Simulation summary

| Crystal | Symmetry | Functional | Remark | Result |
|---|---|---|---|---|
| Rh2AgIn | P4/mmm | hybrid DFT (HSE06) | - | elastic stiffness c13 140.1 GPa; elastic stiffness c33 167.7 GPa; elastic stiffness c44 99.13 GPa; Voigt-Reuss-Hill Poisson ratio ν_VRH 0.348 |
| CaCdOTe | P63mc | DFT (PBEsol) | - | elastic stiffness c13 35.27 GPa; elastic stiffness c33 76.87 GPa; elastic stiffness c44 22.82 GPa; Voigt-Reuss-Hill Poisson ratio ν_VRH 0.309; polycrystalline longitudinal sound velocity 3.937 km/s; speed of sound (shear waves, polycrystal) 2.070 km/s |
| SrCaNCl | P-3m1 | SG4 | - | elastic stiffness c13 27.00 GPa; elastic stiffness c33 107.7 GPa; elastic stiffness c44 28.09 GPa; Voigt-Reuss-Hill Poisson ratio ν_VRH 0.249; polycrystalline longitudinal sound velocity 5.336 km/s; speed of sound (shear waves, polycrystal) 3.084 km/s |
| YAgO2 | C2/m | DFT (PBEsol) | doubtful: it relaxed to a cell whose proportions differ from the given one's by over 8% | elastic stiffness c13 83.36 GPa; elastic stiffness c33 267.8 GPa; elastic stiffness c44 10.30 GPa; Voigt-Reuss-Hill Poisson ratio ν_VRH 0.378 |
| Gd3NiAg2 | P4/mmm | DFT (r2SCAN) | - | elastic stiffness c13 59.15 GPa; elastic stiffness c33 97.65 GPa; elastic stiffness c44 23.57 GPa; largest single-site spin moment (m_max) 7.432 μB; Voigt-Reuss-Hill Poisson ratio ν_VRH 0.353; polycrystalline longitudinal sound velocity 3.360 km/s |
| CdGa2Se2 | R-3m | DFT (PBEsol) | - | elastic stiffness c13 7.89 GPa; elastic stiffness c33 24.49 GPa; elastic stiffness c44 2.54 GPa; Voigt-Reuss-Hill Poisson ratio ν_VRH 0.312 |
| Rb2NaTeH | P4/mmm | DFT (PBEsol) | - | elastic stiffness c13 11.88 GPa; elastic stiffness c33 30.62 GPa; elastic stiffness c44 15.70 GPa; Voigt-Reuss-Hill Poisson ratio ν_VRH 0.249; polycrystalline longitudinal sound velocity 2.964 km/s; speed of sound (shear waves, polycrystal) 1.715 km/s |
| ordered CdSe0.2Te0.8 | I-4m2 | DFT (PBEsol) | - | elastic stiffness c13 37.37 GPa; elastic stiffness c33 53.57 GPa; elastic stiffness c44 19.90 GPa; Voigt-Reuss-Hill Poisson ratio ν_VRH 0.351; polycrystalline longitudinal sound velocity 3.272 km/s; speed of sound (shear waves, polycrystal) 1.567 km/s |
| ScYInGa | P4mm | DFT (PBEsol) | - | elastic stiffness c13 66.17 GPa; elastic stiffness c33 85.14 GPa; elastic stiffness c44 54.58 GPa; orientationally averaged unscreened plasma frequency 3.672 eV; in-plane Drude plasma frequency 3.733 eV; ħω_p,c 3.547 eV |
| L11 PtPd | R-3m | DFT (r2SCAN) | - | elastic stiffness c13 176.1 GPa; elastic stiffness c33 326.8 GPa; elastic stiffness c44 42.83 GPa; Voigt-Reuss-Hill Poisson ratio ν_VRH 0.384; polycrystalline longitudinal sound velocity 4.322 km/s; speed of sound (shear waves, polycrystal) 1.876 km/s |
| TiZn2Si | P4/mmm | DFT-LDA | - | elastic stiffness c13 85.76 GPa; elastic stiffness c33 233.0 GPa; elastic stiffness c44 92.35 GPa; Voigt-Reuss-Hill Poisson ratio ν_VRH 0.246; polycrystalline longitudinal sound velocity 6.310 km/s; speed of sound (shear waves, polycrystal) 3.664 km/s |
| Rb4ZnP2 | R-3m | hybrid DFT (HSE06) | - | elastic stiffness c13 6.94 GPa; elastic stiffness c33 38.29 GPa; elastic stiffness c44 4.38 GPa; Voigt-Reuss-Hill Poisson ratio ν_VRH 0.298; polycrystalline longitudinal sound velocity 2.981 km/s; speed of sound (shear waves, polycrystal) 1.600 km/s |
| MoPt2Zn | P4/mmm | hybrid DFT (HSE06) | - | elastic stiffness c13 166.4 GPa; elastic stiffness c33 317.6 GPa; elastic stiffness c44 111.7 GPa; Voigt-Reuss-Hill Poisson ratio ν_VRH 0.290; polycrystalline longitudinal sound velocity 4.936 km/s; speed of sound (shear waves, polycrystal) 2.686 km/s |
| Na3Ag3Sb2 | R-3m | vdW-DF2 | - | elastic stiffness c13 14.53 GPa; elastic stiffness c33 35.17 GPa; elastic stiffness c44 8.38 GPa; Voigt-Reuss-Hill Poisson ratio ν_VRH 0.350; polycrystalline longitudinal sound velocity 2.686 km/s; speed of sound (shear waves, polycrystal) 1.291 km/s |
| ordered NaBa0.5Sr0.5As | P-4m2 | DFT (PBEsol) | - | elastic stiffness c13 16.26 GPa; elastic stiffness c33 56.45 GPa; elastic stiffness c44 10.04 GPa; Voigt-Reuss-Hill Poisson ratio ν_VRH 0.300; polycrystalline longitudinal sound velocity 3.638 km/s; speed of sound (shear waves, polycrystal) 1.945 km/s |
| In3Al2P3As2 | R3m | DFT (PBEsol) | - | elastic stiffness c13 38.47 GPa; elastic stiffness c33 131.9 GPa; elastic stiffness c44 29.66 GPa; Voigt-Reuss-Hill Poisson ratio ν_VRH 0.287; empirically estimated Vickers hardness 5.159 GPa; polycrystalline longitudinal sound velocity 5.111 km/s |